Simulation summary

tetragonal NiAu$_{4}$Zn$_{2}$ (I4/mmm) by r2SCAN meta-GGA => worst-axis ρ$_{0λ}$ 33.4 ×10⁻¹⁶ Ω m²
Yb3Ir3Ga8 (Immm) by r2SCAN meta-GGA => worst-axis ρ$_{0λ}$ 28.0 ×10⁻¹⁶ Ω m², degree of spin polarization of the current 15 %
monoclinic Pd$_{7}$Sn$_{3}$ (C2/m) by r2SCAN meta-GGA => worst-axis ρ$_{0λ}$ 17.5 ×10⁻¹⁶ Ω m²
orthorhombic Au$_{3}$SiBi (Pmn2$_{1}$) by r2SCAN meta-GGA => worst-axis ρ$_{0λ}$ 34.0 ×10⁻¹⁶ Ω m²
Hf4C2SbS (P-6m2) by r2SCAN meta-GGA => worst-axis ρ$_{0λ}$ 60.4 ×10⁻¹⁶ Ω m²
monoclinic Ba$_{3}$Zn$_{2}$Ge$_{4}$ (C2/m) by r2SCAN meta-GGA => worst-axis ρ$_{0λ}$ 160 ×10⁻¹⁶ Ω m²
tetragonal Pd$_{5}$SbTe (P4/mmm) by r2SCAN meta-GGA => worst-axis ρ$_{0λ}$ 13.1 ×10⁻¹⁶ Ω m²
triclinic MnSi$_{4}$P$_{4}$ (P1) by r2SCAN meta-GGA => worst-axis ρ$_{0λ}$ 82.8 ×10⁻¹⁶ Ω m², degree of spin polarization of the current -100 %